Computed values

Formula & System & Theory & Remark & ²H QCC (C_Q) [MHz] & Asymmetry parameter of the nuclear quadrupole interaction \\
\hline
amorphous Ga$_2$O$_3$ (a-Ga$_2$O$_3$) & H atom (of a hydroxyl; nearest O at 1.006 and 1.54 Å; its O has Ga at 1.83 Å (which has 4 O), Ga at 1.94 Å (4 O)) at interstitial H (charge +1; as a hydroxyl; nearest metals Ga at 2.3 Å, Ga at 2.4 Å, Ga at 2.4 Å, Ga at 2.5 Å and Ga at 2.9 Å) & LAK on r²SCAN geometries & such values missed their lab check, which had only other elements; a learned potential made the glass & 0.165 & 0.20 \\
a-In-Ga-O (cation ratio In:Ga = 1:1) & H atom (neighbours In at 1.80 Å (which has 4 O); nearest O at 2.64 and 2.75 Å) at an O vacancy with one H 2.6 Å away (charge -1; as H on metal; the missing O was bonded to 2 In and 1 Ga; the metals nearest to the vacant site are Ga at 1.6 Å, In at 1.9 Å, In at 2.0 Å, Ga at 3.6 Å and In at 3.7 Å) & r²SCAN & such values missed their lab check, which had only other elements; a learned potential made the glass; metals trap two of the electrons, and in HSE06 such forms are almost never as stable as charge +1 & 0.047 & 0.01 \\
a-Ga-Zn-O (cation ratio Ga:Zn = 1:5) & H atom (neighbours Zn at 1.68 Å (which has 3 O), Zn at 1.74 Å (3 O); nearest O at 2.58 and 2.63 Å) at an O vacancy with one H 2.1 Å away (charge -1; as H on metal; the missing O was bonded to 1 Ga and 2 Zn; the metals nearest to the vacant site are Ga at 1.4 Å, Zn at 1.7 Å, Zn at 1.7 Å, Zn at 2.9 Å and Ga at 3.2 Å) & LAK on r²SCAN geometries & such values missed their lab check, which had only other elements; a learned potential made the glass; metals trap two of the electrons, and in HSE06 such forms are almost never as stable as charge +1 & 0.054 & 0.47 \\
a-In-Zn-O (cation ratio In:Zn = 1:5) & H atom (neighbours Zn at 1.61 Å (which has 3 O), Zn at 1.66 Å (3 O); nearest O at 2.27 and 2.67 Å) at interstitial H (charge -1; as H on metal; nearest metals Zn at 1.6 Å, Zn at 1.7 Å, Zn at 2.4 Å, Zn at 2.5 Å and In at 3.1 Å) & LAK on r²SCAN geometries & such values missed their lab check, which had only other elements; a learned potential made the glass; usually not the lowest form at this charge & 0.074 & 0.50 \\
amorphous In-Ga-Zn-O (In:Ga:Zn = 10:1:1) & H atom (neighbours In at 1.75 Å (which has 5 O); nearest O at 2.72 and 2.82 Å) at an O vacancy holding one H (charge -1; as H on metal; the missing O was bonded to 4 In; nearest metals In at 2.0 Å, In at 2.5 Å, In at 2.5 Å, Ga at 2.7 Å and In at 3.2 Å) & LAK on r²SCAN geometries & such values missed their lab check, which had only other elements; a learned potential made the glass; it may ionize in a larger cell; metals trap two of the electrons, and in HSE06 such forms are almost never as stable as charge +1; includes a lasting rearrangement of the glass & 0.061 & 0.03 \\
a-Ga-Zn-O (cation ratio Ga:Zn = 5:1) & H atom (of a hydroxyl; nearest O at 0.973 and 2.38 Å; its O has Ga at 1.89 Å (which has 4 O), Ga at 1.89 Å (3 O)) at an O vacancy holding two H (charge +2; as one H on metal and a hydroxyl; the missing O was bonded to 3 Ga; nearest metals Ga at 1.8 Å, Ga at 2.0 Å, Ga at 2.2 Å, Ga at 3.1 Å and Zn at 3.6 Å) & LAK on r²SCAN geometries & such values missed their lab check, which had only other elements; a learned potential made the glass & 0.275 & 0.11 \\
amorphous In-Ga-Zn-O (In:Ga:Zn = 1:2:1) & H atom (neighbours Ga at 1.58 Å (which has 4 O), Zn at 1.89 Å (3 O); nearest O at 2.76 and 2.77 Å; H at 2.05 Å) at an O vacancy holding two H (charge 0; as two H on metals; the missing O was bonded to 1 In, 1 Ga and 1 Zn; nearest metals Zn at 1.8 Å, Ga at 2.1 Å, In at 2.6 Å, Ga at 3.1 Å and Ga at 3.2 Å) & r²SCAN & such values missed their lab check, which had only other elements; a learned potential made the glass & 0.080 & 0.17 \\
amorphous In-Ga-Zn-O (In:Ga:Zn = 1:1:4) & H atom (neighbours Zn at 1.64 Å (which has 3 O), Zn at 1.78 Å (5 O); nearest O at 2.54 and 2.69 Å) at interstitial H (charge -1; as H on metal; nearest metals Zn at 1.6 Å, Zn at 1.8 Å, Zn at 2.7 Å, Zn at 3.0 Å and Ga at 3.1 Å) & HSE06 on r²SCAN geometries & such values missed their lab check, which had only other elements; a learned potential made the glass; usually not the lowest form at this charge & 0.052 & 0.64 \\
amorphous In-Ga-Zn-O (In:Ga:Zn = 3:2:1) & H atom (neighbours Ga at 1.57 Å (which has 3 O), Zn at 1.88 Å (4 O); nearest O at 2.42 and 2.62 Å) at an O vacancy with one H 3.5 Å away (charge -1; as H on metal; the missing O was bonded to 1 Ga and 3 Zn; the metals nearest to the vacant site are Zn at 1.5 Å, Ga at 1.7 Å, Zn at 2.0 Å, In at 3.3 Å and Ga at 3.5 Å) & r²SCAN & such values missed their lab check, which had only other elements; a learned potential made the glass; metals trap two of the electrons, and in HSE06 such forms are almost never as stable as charge +1 & 0.085 & 0.15 \\
amorphous InGaZnO4 (cooled at 3 K/ps) & H atom (neighbours Zn at 1.66 Å (which has 3 O), In at 2.12 Å (4 O); nearest O at 2.50 and 2.57 Å) at an O vacancy holding one H (charge -1; as H on metal; the missing O was bonded to 2 In and 2 Zn; nearest metals In at 1.7 Å, Zn at 1.9 Å, In at 2.1 Å, Zn at 2.4 Å and Ga at 3.4 Å) & LAK on r²SCAN geometries & such values missed their lab check, which had only other elements; a learned potential made the glass; it may ionize in a larger cell; metals trap two of the electrons, and in HSE06 such forms are almost never as stable as charge +1 & 0.058 & 0.12 \\
amorphous In-Ga-Zn-O (In:Ga:Zn = 1:3:6) & H atom (of a hydroxyl; nearest O at 0.971 and 2.60 Å; its O has Ga at 1.93 Å (which has 4 O), Zn at 2.09 Å (4 O)) at interstitial H (charge +1; as a hydroxyl; nearest metals Ga at 2.5 Å, Zn at 2.6 Å, In at 3.0 Å, Zn at 3.0 Å and Zn at 3.1 Å) & LAK on r²SCAN geometries & such values missed their lab check, which had only other elements; a learned potential made the glass & 0.288 & 0.04 \\
a-Ga-Zn-O (cation ratio Ga:Zn = 2:1) & H atom (neighbours Ga at 1.60 Å (which has 4 O), Zn at 1.79 Å (3 O); nearest O at 2.38 and 2.43 Å) at an O vacancy holding two H (charge 0; as two H on metals; the missing O was bonded to 2 Ga and 2 Zn; nearest metals Zn at 1.7 Å, Ga at 2.0 Å, Ga at 2.2 Å, Zn at 2.4 Å and Zn at 3.5 Å) & HSE06 on r²SCAN geometries & such values missed their lab check, which had only other elements; a learned potential made the glass & 0.093 & 0.04 \\
a-In-Zn-O (cation ratio In:Zn = 1:2) & H atom (neighbours In at 1.88 Å (which has 4 O), Zn at 2.00 Å (4 O), In at 2.24 Å (5 O); nearest O at 2.51 and 2.54 Å) at interstitial H (charge -1; as H on metal; nearest metals In at 1.9 Å, Zn at 2.0 Å, In at 2.2 Å, In at 3.2 Å and In at 3.2 Å) & LAK on r²SCAN geometries & such values missed their lab check, which had only other elements; a learned potential made the glass; usually not the lowest form at this charge; the sign means little, as η is near 1 & 0.035 & 0.89 \\
a-Ga-Zn-O (cation ratio Ga:Zn = 1:2) & H atom (neighbours Zn at 1.68 Å (which has 3 O), Zn at 1.72 Å (3 O); nearest O at 2.94 and 2.94 Å) at an O vacancy holding one H (charge +1; as H on metal; the missing O was bonded to 1 Ga and 3 Zn; nearest metals Zn at 1.7 Å, Zn at 2.3 Å, Zn at 2.5 Å, Zn at 2.6 Å and Ga at 3.3 Å) & r²SCAN & such values missed their lab check, which had only other elements; a learned potential made the glass; includes a lasting rearrangement of the glass & 0.065 & 0.26 \\
amorphous In-Ga-Zn oxide (In:Ga:Zn = 1:4:1) & H atom (of a hydroxyl; nearest O at 0.984 and 1.99 Å; its O has Ga at 1.90 Å (which has 4 O), Ga at 2.05 Å (5 O)) at interstitial H (charge +1; as a hydroxyl; nearest metals Ga at 2.4 Å, Ga at 2.4 Å, Ga at 2.8 Å, Zn at 3.0 Å and Ga at 3.1 Å) & HSE06 on r²SCAN geometries & such values missed their lab check, which had only other elements; a learned potential made the glass & 0.238 & 0.07 \\
a-In-Zn-O (cation ratio In:Zn = 5:1) & H atom (neighbours In at 1.77 Å (which has 4 O), In at 1.97 Å (5 O); nearest O at 2.61 and 2.70 Å) at an O vacancy holding one H (charge -1; as H on metal; the missing O was bonded to 3 In; nearest metals In at 1.9 Å, In at 2.0 Å, In at 3.4 Å, In at 3.5 Å and Zn at 3.5 Å) & HSE06 on r²SCAN geometries & such values missed their lab check, which had only other elements; a learned potential made the glass; it may ionize in a larger cell; metals trap two of the electrons, and in HSE06 such forms are almost never as stable as charge +1 & 0.078 & 0.13 \\